Computed values

Calculations on F diffusion along the Σ3(112)[1-10] symmetric tilt GB in bcc Mo with RPBE (remark: the same calculation in r2SCAN missed its lab check) yield an energy of substitutional F relative to the lowest-energy F configuration there of 0.00 eV and an interstitial F energy relative to the most stable F site there of 0.04 eV.